First-principles data

In3PdPtTi3 in P-6
functional: r2SCAN meta-GGA
Vzz(Ti): 4.53 ×10²¹ V/m²
electric field gradient asymmetry η at the titanium nucleus: 0.34
absolute value of eQV_zz/h at the titanium nucleus: 27.1 MHz
highest ν_NQR(Ti): 5.73 MHz
Vzz(Pd): 0.84 ×10²¹ V/m²
electric field gradient asymmetry η at the palladium nucleus: 0.14

CaCu2Ga4Pd in R-3m
functional: r2SCAN meta-GGA
Vzz(Ca): -0.20 ×10²¹ V/m²
electric field gradient asymmetry η at the calcium nucleus: 0.00
absolute value of eQV_zz/h at the calcium nucleus: 0.200 MHz
highest ν_NQR(Ca): 0.043 MHz
Vzz(Pd): -2.82 ×10²¹ V/m²
electric field gradient asymmetry η at the palladium nucleus: 0.00

Ag6GeO8S in I41/amd
functional: r2SCAN meta-GGA
Vzz(Ge): 0.74 ×10²¹ V/m²
electric field gradient asymmetry η at the germanium nucleus: 0.00
absolute value of eQV_zz/h at the germanium nucleus: 3.48 MHz
highest ν_NQR(Ge): 0.581 MHz
Vzz(S): 0.17 ×10²¹ V/m²
electric field gradient asymmetry η at the sulfur nucleus: 0.00

Cl6Rb2U in C2/m
functional: r2SCAN+U
Vzz(Rb): -1.13 ×10²¹ V/m²
electric field gradient asymmetry η at the rubidium nucleus: 0.67
absolute value of eQV_zz/h at the rubidium nucleus: 3.63 MHz
highest ν_NQR(Rb): 1.95 MHz

Sr2CoSbO6 in P21/c
functional: r2SCAN+U
Vzz(Sr): -2.75 ×10²¹ V/m²
electric field gradient asymmetry η at the strontium nucleus: 0.93
absolute value of eQV_zz/h at the strontium nucleus: 20.3 MHz
highest ν_NQR(Sr): 3.13 MHz
Vzz(Co): 13.8 ×10²¹ V/m²
electric field gradient asymmetry η at the cobalt nucleus: 0.02

Hg2CdTe2S in Cmc21
functional: r2SCAN+rVV10
Vzz(Cd): -4.60 ×10²¹ V/m²
electric field gradient asymmetry η at the cadmium nucleus: 0.73
Vzz(Te): -8.29 ×10²¹ V/m²
electric field gradient asymmetry η at the tellurium nucleus: 0.32
Vzz(S): 1.87 ×10²¹ V/m²
electric field gradient asymmetry η at the sulfur nucleus: 0.96

Fe14IrNi in Cmmm
functional: r2SCAN meta-GGA
Vzz(Ni): 1.86 ×10²¹ V/m²
electric field gradient asymmetry η at the nickel nucleus: 0.34
absolute value of eQV_zz/h at the nickel nucleus: 7.29 MHz
highest ν_NQR(Ni): 3.71 MHz

O4Rb2Te in C2/m
functional: r2SCAN meta-GGA
Vzz(Te): 1.48 ×10²¹ V/m²
electric field gradient asymmetry η at the tellurium nucleus: 0.11

Br4F2K2Pd in C2/m
functional: r2SCAN+rVV10
Vzz(K): -1.34 ×10²¹ V/m²
electric field gradient asymmetry η at the potassium nucleus: 0.53
absolute value of eQV_zz/h at the potassium nucleus: 1.95 MHz
highest ν_NQR(K): 1.02 MHz
Vzz(Br): 53.7 ×10²¹ V/m²
electric field gradient asymmetry η at the bromine nucleus: 0.01

CaPd5Sb3 in Cmcm
functional: r2SCAN meta-GGA
Vzz(Ca): 1.10 ×10²¹ V/m²
electric field gradient asymmetry η at the calcium nucleus: 0.29
absolute value of eQV_zz/h at the calcium nucleus: 1.09 MHz
highest ν_NQR(Ca): 0.231 MHz

Cl6Rb2Se in Fm-3m
functional: r2SCAN+rVV10
Vzz(Rb): 0.00 ×10²¹ V/m²
Vzz(Se): 0.00 ×10²¹ V/m²
Vzz(Cl): 21.0 ×10²¹ V/m²
electric field gradient asymmetry η at the chlorine nucleus: 0.00
absolute value of eQV_zz/h at the chlorine nucleus: 41.5 MHz
highest ν_NQR(Cl): 20.8 MHz

Co6NbTi5 in Immm
functional: r2SCAN meta-GGA
Vzz(Nb): -0.67 ×10²¹ V/m²
electric field gradient asymmetry η at the niobium nucleus: 0.17
absolute value of eQV_zz/h at the niobium nucleus: 5.21 MHz
highest ν_NQR(Nb): 0.867 MHz

CaZnZr in I4/mmm
functional: r2SCAN meta-GGA
Vzz(Ca): -0.61 ×10²¹ V/m²
electric field gradient asymmetry η at the calcium nucleus: 0.00
absolute value of eQV_zz/h at the calcium nucleus: 0.598 MHz
highest ν_NQR(Ca): 0.128 MHz
Vzz(Zr): 5.43 ×10²¹ V/m²
electric field gradient asymmetry η at the zirconium nucleus: 0.00

Al2IrSc8 in Immm
functional: r2SCAN meta-GGA
Vzz(Al): -1.08 ×10²¹ V/m²
electric field gradient asymmetry η at the aluminum nucleus: 0.41
absolute value of eQV_zz/h at the aluminum nucleus: 3.82 MHz
highest ν_NQR(Al): 1.11 MHz

CuIrO6Sr in C2
functional: r2SCAN meta-GGA
Vzz(Sr): -3.94 ×10²¹ V/m²
electric field gradient asymmetry η at the strontium nucleus: 0.76
absolute value of eQV_zz/h at the strontium nucleus: 29.1 MHz
highest ν_NQR(Sr): 4.60 MHz
Vzz(Cu): -15.2 ×10²¹ V/m²
electric field gradient asymmetry η at the copper nucleus: 0.05

GdISi in P-3m1
functional: r2SCAN+rVV10
Vzz(I): 5.05 ×10²¹ V/m²
electric field gradient asymmetry η at the iodine nucleus: 0.00
absolute value of eQV_zz/h at the iodine nucleus: 83.9 MHz
highest ν_NQR(I): 25.2 MHz